Calculated properties

| Compound | Symmetry | Functional | Result |
|---|---|---|---|
| La2N2Ni2SiSn | P4mm, tetragonal | PET-OMat-S (machine-learned potential) | stiffness matrix element C44 67.15 GPa; ν_H 0.303; polycrystalline P-wave velocity 5.144 km/s; shear sound speed (polycrystalline) 2.733 km/s; θ_D from elastic constants 354.8 K |
| K2LiRb3Sb2 | R-3m, rhombohedral | HSE06 | electron band mass 0.16 m0 |